α-cristobalite SiO2(101) with 4.9 single silanols per nm², band of the skeletal bend at C bonded to O and Ru (mixed with the skeletal bend at Ru bonded to seven C and O; antisymmetric Ru-C stretch of C bonded to O and Ru; the 2nd highest in wavenumber of 3 such; one mode per cell) at the reacting site before the step O-Ru(C5H5)(CO)2* + H2O → O-Ru(OH)(CO)2* + CpH (earlier: RuCpEt(CO)2 binds at O-H and loses Et as C2H6), 1.6 nm² cell | r²SCAN+rVV10 (remark: such values missed their lab check in r2SCAN+rVV10) | harm. freq.: 532 cm-1 | harmonic frequency ω of the deuterated analog (D for H): 531 cm-1